Calculated properties

At the r²SCAN+rVV10 level, La2CdSe4(100) surface (I-42d, no. 122) shows an E_surf of 0.60 J/m2. At the r2SCAN level, Ra3ScRhO6(100) surface (C2/m, no. 12) shows an E_surf of 0.37 J/m2.